Compound, Symmetry, Theory, net spin moment [μB/atom]
orthorhombic Li5Mg, Amm2, r2SCAN+rVV10, 0.00